monoclinic HfO₂, +2% biaxial strain in the (001) plane, other dimensions held; PW91; electron effective mass m*: 1.50 mₑ
O₄Ru in C2/c; r²SCAN+D3(BJ); electron effective mass m*: 2.37 mₑ
ordered Mg₀.₇₅Zn₀.₂₅Te in P4̄3m, +1% biaxial strain in the (111) plane; TPSS; electron effective mass m*: 0.18 mₑ
ordered Ge₀.₇₅Si₀.₂₅O₂ in C2/m; LAK; electron effective mass m*: 0.31 mₑ
Ba₂O₆SnTi in P4/mmm, at 4 GPa; MS2 (remark: doubtful); electron effective mass m*: 0.70 mₑ
Ag₃Br₂F in P3̄m1; RPBE; electron effective mass m*: 0.25 mₑ
ordered W₀.₅Mo₀.₅S₂, 2D sheet, -1% uniaxial strain in its plane, at right angles to a shortest lattice vector; DFT (PBE); electron effective mass m*: 0.40 mₑ
Al₃As₂P in Imm2; r2SCAN meta-GGA (remark: doubtful); electron effective mass m*: 0.32 mₑ
BMg₂O₆V in R3, -4.5% uniaxial strain along [11-20]; DFT (PBE); electron effective mass m*: 3.25 mₑ
Ge₃Ru₂ in P4̄c2, +0.75% biaxial strain in the (001) plane; r2SCAN meta-GGA; electron effective mass m*: 2.02 mₑ
Mg2HfZrO6 in P4/mmm; DFT (PBEsol); electron effective mass m*: 0.24 mₑ
rock-salt BaO in Fm-3m, at 4 GPa; r2SCAN meta-GGA; electron effective mass m*: 0.47 mₑ [measured: BaO (phase not stated) at ambient pressure: electron mass 0.59 m_e (600 K, Hall mobility)]
BaHfSi3O9 in P-6c2; r2SCAN meta-GGA; electron effective mass m*: 0.61 mₑ
Ag₂O₁₁Ta₄ in R3̄c, on the lattice of Na2Ta4O11; DFT (PBEsol); electron effective mass m*: 0.47 mₑ
ordered Mg₀.₃₇₅Zn₀.₆₂₅S₀.₁₂₅Se₀.₈₇₅ in Pm, +3% biaxial strain in the (010) plane, other dimensions held; DFT (PBE); electron effective mass m*: 0.13 mₑ
ordered Cd₀.₂₅Mg₀.₂₅Zn₀.₅Se in P4̄2m, +2.4% biaxial strain in the (110) plane, other dimensions held; SCAN; electron effective mass m*: 0.13 mₑ